Hf$_{3}$MoTi$_{2}$N$_{6}$ (C2/m, #12) was studied in optB88-vdW, where its calculated band gap equals 0.0 eV.

KTlF4 (I4/mcm) was studied in HSE06@PBE, where its calculated band gap equals 4.2 eV.

ordered Si$_{0.5}$Ge$_{0.5}$O$_{2}$ (I4$_{1}$md, #109) (+2% uniaxial strain along [001]) was studied in HSE06@PBE, where its calculated band gap equals 4.8 eV.

Ge$_{3}$Si$_{11}$ (Imm2, #44) (at 1.5 GPa) was studied in DFT-PBE, where its calculated band gap equals 0.5 eV.

MgZn$_{5}$Se$_{3}$Te$_{3}$ (P3m1, #156) was studied in PBE+D3(BJ), where its calculated band gap equals 0.7 eV.

Mg3Zn2S5 (Immm) (-3% uniaxial strain along [010]) was studied in mBJ, where its calculated band gap equals 2.5 eV.

Within HSE06@PBE, ordered Ba$_{0.5}$Sr$_{0.5}$O (P4/mmm, #123) (at 12 GPa) is found to have a calculated band gap of 3.2 eV.

HfSi$_{3}$O$_{8}$ (C2, #5) was studied in HSE06@PBE, where its calculated band gap equals 6.9 eV.